Simulation summary

Formula & Space group & experiment & Functional & Remark & Formation energy per atom [eV atom⁻¹] \\
\hline
sulvanite Cu3NbS4 & P-43m & - & r²SCAN+D4 & - & -0.70 \\
monoclinic chromium(II) sulfide & C2/c & formation enthalpy = -155.65 kJ/mol, or -0.8066 eV/atom (monoclinic, 298 K) & PET-OMat (a learned potential that was trained on PBE), at its own relaxed structure and not DFT's & in space group P6_3/mmc & -0.46 \\
tetragonal Ag2 Gd1 & I4/mmm & - & BEEF-vdW & - & -0.28 \\
rhombohedral thallium bismuth telluride & R-3m & - & rev-vdW-DF2 & - & -0.29 \\